We ran HISS on the (100) surface of V4Al3 in I4/mmm (4.7 Å film) and found that its workfunction is 3.4 eV.
When La$_2$CoPtGe$_4$(0 1 0) surface in Amm2 (d$_{slab}$ = 6.4 Å) is calculated with DFT-PBEsol, the workfunction is 3.8 eV.
We ran hybrid DFT (HSE06) on arsenic replacing sulfur in Mg$_4$SSe$_3$ in Pmn2$_1$ (1 out of 8) and found that its calculated max. energy gap near E$_F$ is 1.853 eV, its calculated HOMO-LUMO gap is 1.384 eV, its net spin magnetic moment per cell is 1 Bohr magnetons and its maximum local spin moment is 0.433 Bohr magnetons.
When indium replacing magnesium in magnesium hexafluorotitanate in Fm$\bar{3}$m (1 out of 4) is calculated with DFT (r2SCAN), the unit cell dimension a is 7.531 Å, the avg. dopant–NN distance (6 neighbors) is 2.067 Å and the atomic volume change ΔΩ/Ω$_0$ is -6.198 %.